{"compound": "rock-salt magnesia", "system": "complex formed by substitutional Na on the Mg site and substitutional Na on the Mg site (Na_Mg–Na_Mg), charge -1, spin 1/2, about C2v symmetry, nucleus: Na with 6 O at 2.21 to 2.30 Å, part of the defect, 2.3 Å from the atom with the most spin, mean of 2 alike", "method": "HSE06", "remark": "HSE06, which gave the structure, may spread the hole too far; the isotropic part lacks core polarization", "isotropic part of the sodium-23 hyperfine tensor [MHz]": -8.32, "anisotropic ²³Na hyperfine constant b (A∥ = a + 2b) [MHz]": 2.90}